Computed values

Ca-La-Y-Cu compound CaLaYCu6 (P6/mmm) by PET-OMat-S (machine-learned potential) → polycrystalline shear modulus in the Voigt-Reuss-Hill approximation 19.12 GPa, E_VRH 52.18 GPa, single-crystal elastic constant C11 106.4 GPa, single-crystal elastic constant C12 75.50 GPa, single-crystal elastic constant C13 44.68 GPa, single-crystal elastic constant C33 68.51 GPa